Calculations on GeSi3C3Sn (#25) with DFT-PBE yield a formation energy from the elements of 0.17 eV per atom. Calculations on Bi2CrMnO6 (#15) with PBE+U yield a formation energy from the elements of -1.89 eV per atom. Calculations on YAg3Si2 (#191) with DFT-PBEsol yield a formation energy from the elements of -0.15 eV per atom. Calculations on PbCd3Se4 (R3m) with DFT-PBEsol yield a formation energy from the elements of -0.47 eV per atom. Calculations on HgSO4 (#216) with DFT (LDA) (remark: doubtful: it includes the strain energy of another functional's geometry) yield a formation energy from the elements of -1.11 eV per atom. As measured, HgSO4 (Pmn21) has a formation enthalpy of -707.5 kJ/mol (298 K). Calculations on LiTi3O6 (#164) with PBE+D3(BJ) yield a formation energy from the elements of -2.80 eV per atom. With revPBE, we obtain for Y5Si3Ge (#193) (remark: doubtful: it includes the strain energy of another functional's geometry) a formation energy from the elements of -0.68 eV per atom. Calculations on Hf2CSi (#59) with PET-OMat-S (machine-learned potential) yield a formation energy from the elements of -0.68 eV per atom. With DFT-PBE, we obtain for PtNi3In4 (R3) a formation energy from the elements of -0.15 eV per atom. Calculations on CuO (#129) with SevenNet-0 (machine-learned potential) (remark: doubtful: it includes the strain energy of another functional's geometry) yield a formation energy from the elements of -0.44 eV per atom. In experiments on CuO (monoclinic, C2/c), the formation enthalpy is -155 kJ/mol, or -0.803 eV/atom (298 K). Calculations on VTi2NbSi8 (Amm2) with DFT (LDA) (remark: doubtful: it includes the strain energy of another functional's geometry) yield a formation energy from the elements of -0.54 eV per atom. Calculations on SrAl2ZrO6 (#123) with MACE-MPA-0 (machine-learned potential) yield a formation energy from the elements of -3.04 eV per atom. With DFT-PBE, we obtain for Mn3HgS3Se (#6) a formation energy from the elements of -0.54 eV per atom. With DFT-PBE, we obtain for GaAlSe3 (#8) a formation energy from the elements of -0.62 eV per atom. Calculations on Cd3SeTe2 (#156) with r²SCAN+D3(BJ) yield a formation energy from the elements of -0.58 eV per atom. With PBE+D3(BJ), we obtain for zinc-blende GaAs (F-43m) a formation energy from the elements of -0.31 eV per atom. Measurements on it find a formation enthalpy of -71 kJ/mol (298 K). Calculations on Al6N5As (#6) with DFT-PBEsol yield a formation energy from the elements of -1.08 eV per atom. Calculations on MgCd2ZnO4 (#156) with revTPSS (remark: doubtful: it includes the strain energy of another functional's geometry) yield a formation energy from the elements of -1.43 eV per atom. Calculations on Ti2IrCu (#123) with vdW-DF-C09 (remark: doubtful: it includes the strain energy of another functional's geometry) yield a formation energy from the elements of -0.50 eV per atom. With DFT-PBEsol, we obtain for TaP (I41md) a formation energy from the elements of -1.02 eV per atom. With PET-OMat-S (machine-learned potential), we obtain for InGaN2 (#156) a formation energy from the elements of -0.17 eV per atom. With MACE-MPA-0+D3(BJ) (machine-learned potential), we obtain for InScAl2S6 (#8) a formation energy from the elements of -1.21 eV per atom. Calculations on WReSeTe3 (Pm) with LAK (remark: doubtful: it includes the strain energy of another functional's geometry) yield a formation energy from the elements of 0.01 eV per atom. Calculations on InB2P3 (#187) with DFT (LDA) (remark: doubtful: it includes the strain energy of another functional's geometry) yield a formation energy from the elements of 0.26 eV per atom.